At the HSE06 hybrid DFT level, the complex formed by zirconium-site germanium and zirconium-site scandium (Ge_{Zr}–Sc_{Zr}) in monoclinic ZrO2 [P2_1/c] (remark: the host may rearrange around Ge_Zr–Sc_Zr(+1); the host may rearrange around Sc_Zr(+1)) shows a binding energy of the complex (Fermi level at the host's own trapped hole's level, isolated defects minus complex) of 0.16 eV.

At the PBE0 level, the complex formed by nitrogen-site oxygen and an oxygen interstitial defect (O_{N}–O_{i}) in beta-Si3N4 (remark: the host may rearrange around O_i(-2)) shows a binding energy of the complex (O_{N}⁺¹ + O_{i}⁻² → (O_{N}–O_{i})⁻¹, isolated defects minus complex) of 3.35 eV.

At the HSE06 hybrid DFT level, the complex formed by antisite silicon on the hafnium sublattice and antisite silicon on the hafnium sublattice (Si_{Hf}–Si_{Hf}) in tetragonal HfSiO4 [I4_1/amd] (remark: Si_Hf–Si_Hf(+4) may not be converged; the host may rearrange around Si_Hf(+2)) shows a binding energy of the complex (Si_{Hf}⁺² + Si_{Hf}⁺² → (Si_{Hf}–Si_{Hf})⁺⁴, isolated defects minus complex) of 1.30 eV.

According to HSE06 hybrid DFT, the complex formed by hafnium-site indium and a fluorine interstitial defect (In_{Hf}–F_{i}) in monoclinic HfO2 [P2_1/c] (remark: In_Hf–F_i can rearrange into a lower defect; F_i can rearrange into a lower defect) has a binding energy of the complex (In_{Hf}⁻¹ + F_{i}⁻¹ → (In_{Hf}–F_{i})⁻², isolated defects minus complex) of -0.06 eV.

At the r2SCAN meta-GGA level, the complex formed by oxygen-site fluorine and aluminum-site titanium (F_{O}–Ti_{Al}) in corundum (Al2O3) shows a binding energy of the complex (F_{O}⁺¹ + Ti_{Al}⁺¹ → (F_{O}–Ti_{Al})⁺², isolated defects minus complex) of -0.50 eV, a binding energy of the complex (F_{O}⁺¹ + Ti_{Al}⁰ → (F_{O}–Ti_{Al})⁺¹, isolated defects minus complex) of 0.10 eV, a binding energy of the complex (F_{O}⁺¹ + Ti_{Al}⁻¹ → (F_{O}–Ti_{Al})⁰, isolated defects minus complex) of 0.88 eV and a binding energy of the complex (F_{O}⁻¹ + Ti_{Al}⁻¹ → (F_{O}–Ti_{Al})⁻², isolated defects minus complex) of 1.04 eV.

According to r2SCAN meta-GGA, Sb on Si's site next to interstitial H in zinc-blende SiGe [F-43m] (an ordered alloy) (remark: Sb_Si–H_i(0) can rearrange into a lower defect; Sb_Si–H_i can rearrange into a lower defect) has a binding energy of the complex (Sb_{Si}⁺¹ + H_{i}⁻¹ → (Sb_{Si}–H_{i})⁰, isolated defects minus complex) of 0.39 eV.

According to HSE06 hybrid DFT, the complex formed by oxygen-site fluorine and a magnesium-site vacancy (F_{O}–V_{Mg}) in rocksalt MgO has a binding energy of the complex (F_{O}⁺¹ + V_{Mg}⁺¹ → (F_{O}–V_{Mg})⁺², isolated defects minus complex) of 0.36 eV, a binding energy of the complex (F_{O}⁺¹ + V_{Mg}⁰ → (F_{O}–V_{Mg})⁺¹, isolated defects minus complex) of 0.69 eV, a binding energy of the complex (F_{O}⁺¹ + V_{Mg}⁻¹ → (F_{O}–V_{Mg})⁰, isolated defects minus complex) of 1.14 eV and a binding energy of the complex (F_{O}⁺¹ + V_{Mg}⁻² → (F_{O}–V_{Mg})⁻¹, isolated defects minus complex) of 1.45 eV.

According to PBE0, the complex formed by gallium-site iron and gallium-site indium (Fe_{Ga}–In_{Ga}) in beta-Ga2O3 [C2/m] has a binding energy of the complex (Fe_{Ga}⁺¹ + In_{Ga}⁰ → (Fe_{Ga}–In_{Ga})⁺¹, isolated defects minus complex) of 0.04 eV, a binding energy of the complex (Fe_{Ga}⁰ + In_{Ga}⁰ → (Fe_{Ga}–In_{Ga})⁰, isolated defects minus complex) of 0.00 eV and a binding energy of the complex (Fe_{Ga}⁻¹ + In_{Ga}⁰ → (Fe_{Ga}–In_{Ga})⁻¹, isolated defects minus complex) of 0.02 eV.

According to HSE06 hybrid DFT, the complex formed by boron-site magnesium and boron-site silicon (Mg_{B}–Si_{B}) in cubic BN has a binding energy of the complex (Mg_{B}⁰ + Si_{B}⁺¹ → (Mg_{B}–Si_{B})⁺¹, isolated defects minus complex) of 0.31 eV and a binding energy of the complex (Mg_{B}⁻¹ + Si_{B}⁺¹ → (Mg_{B}–Si_{B})⁰, isolated defects minus complex) of 0.78 eV.

According to HSE06 hybrid DFT, the complex formed by an yttrium-site vacancy and a hydrogen interstitial defect (V_{Y}–H_{i}) in bixbyite Y2O3 (remark: the host may rearrange around v_Y–H_i(+1)) has a binding energy of the complex (V_{Y}⁰ + H_{i}⁺¹ → (V_{Y}–H_{i})⁺¹, isolated defects minus complex) of 1.17 eV.

At the r2SCAN meta-GGA level, Nb on Ti's site next to interstitial H in rutile TiO2 [P42/mnm] (remark: sensitive to the host's soft mode) shows a binding energy of the complex (Nb_{Ti}⁺¹ + H_{i}⁺¹ → (Nb_{Ti}–H_{i})⁺², isolated defects minus complex) of -0.01 eV.

According to r2SCAN meta-GGA, Hf on Si's site next to interstitial Na in α-quartz SiO2 [P3221] has a binding energy of the complex (Hf_{Si}⁰ + Na_{i}⁺¹ → (Hf_{Si}–Na_{i})⁺¹, isolated defects minus complex) of 0.21 eV.